Within PBE, the iron cobalt boride FeCoB₂ (Pmn2₁, no. 31) is found to have a lattice constant a of 2.993 Å, a lattice constant b of 5.342 Å, a lattice constant c of 3.965 Å, a density of 7.147 g/cm³, a mean distance to the nearest neighbour of 1.963 Å and a shortest distance between two atoms of 1.810 Å.
Within MACE-MPA-0 (machine-learned potential), the potassium bismuth niobium oxide K₂BiNbO₆ (Fm-3m, no. 225) is found to have a bulk modulus of 122 GPa.
A 2D form of Mo₂SeS₃ was studied in GFN1-xTB (tight binding), where its electron effective mass equals 0.55 m_e.
Within SevenNet-l3i5 (machine-learned potential), Ag₆AsPO₈ (P23, no. 195) is found to have a formation energy of -0.85 eV/atom.
Within PBE, the (001) face of magnesium tantalum oxide MgTa₂O₆ (P4₂/mnm, no. 136) (film 18.4 angstroms in thickness) (remark: doubtful: it includes the strain energy of another functional's geometry) is found to have a surface energy of 1.96 J/m2.
A neutral Li interstitial in YSc5N6 (C2/m) (24-atom cell) was studied in LDA (VWN), where its calculated gap between filled and empty levels equals 0.000 eV.
A (101) surface slab of titanium hydride TiH₂ (thickness ≈ 8 Å, Cl substituted for the outermost H) was studied in PBE, where its work function equals 3.82 eV.
the indium gallium nitride InGaN₂ (P-4m2, no. 115) was studied in PBE, where its density equals 6.418 g/cm³, its mean distance to the nearest neighbour equals 2.037 Å, its mean distance from Ga to its 4 nearest neighbours equals 1.997 Å and its mean distance from In to its 4 nearest neighbours equals 2.159 Å.
Within optB86b-vdW, a 2D form of 2H-TaS₂ (P6₃/mmc, no. 194) (layer count 3) is found to have a density of states within about 0.2 eV of the Fermi level of 0.744 states/eV per atom.
Within PBE, the (11-20) face of Au-Cu-Sn compound AuCuSn₂ (P-3m1, no. 164) (film 6.3 angstroms in thickness) is found to have a density of states within about 0.2 eV of the Fermi level of 0.629 states/eV per atom.
Within PBE, the (11-20) surface of InAlPAs (R3m) (6.2 Å film) is found to have an electron affinity of 4.74 eV.
the hafnium tantalum carbide HfTa₂C₃ (P-3m1, no. 164) was studied in LDA, where its density of states within about 0.4 eV of the Fermi level equals 0.282 states/eV per atom.
The (001) surface of PdBiSb (P-1) (6.3 Å film) was studied in PBE, where its surface energy equals 0.30 J/m2.
Within MACE-MPA-0 (machine-learned potential), Sc₃InAlGaN₆ (Cm, no. 8) is found to have a formation energy of -1.09 eV/atom.
the zinc cadmium aluminum oxide ZnCdAl₄O₈ (F-43m, no. 216) was studied in MACE-MPA-0+D3(BJ) (machine-learned potential), where its bulk modulus equals 188 GPa.
the tantalum niobium antimonide TaNb₂Sb (Ama2, no. 40) was studied in MACE-MPA-0 (machine-learned potential), where its bulk modulus equals 214 GPa.
the Pd-Fe compound PdFe₃ (Fm-3m, no. 225) was studied in PBEsol, where its magnetic moment equals 2.18 μB/atom.
Within PBEsol, a neutral Al vacancy (next to 8 Al and 4 Ga) in GaAl (Pm) (32-atom cell, Ga-rich) is found to have a formation energy of 0.48 eV.
Within PBE, the (001) surface of ScAu2 (I4/mmm) (17.6 Å film) is found to have a work function of 4.80 eV.
Within SCAN, the cobalt nickel germanide Co₃NiGe₂ (Pm, no. 6) is found to have a magnetic moment of 0.41 μB/atom.
ScInN2 (P4/mmm) was studied in PET-MAD-S 1.6 (machine-learned potential), where its volume equals 12.0 Å³/atom.
Within HSE06@PBE, a Te_Se[0] center in WSeTe (P-6m2, no. 187) (biaxial ε_∥ = -0.5% on (0001), 24 atoms/cell) is found to have a calculated widest gap near the Fermi level of 1.071 eV and a calculated gap between filled and empty levels of 1.071 eV.
The (100) face of tantalum niobium carbide Ta₂NbC₃ (C2/m, no. 12) (film 13.3 angstroms in thickness) was studied in PBEsol, where its work function equals 3.68 eV.
Within RPBE+D3, the (110) face of beryllium zinc oxide BeZnO₂ (I-42d, no. 122) (film 9.1 angstroms in thickness) (remark: doubtful: it includes the strain energy of another functional's geometry) is found to have a surface energy of 1.40 J/m2.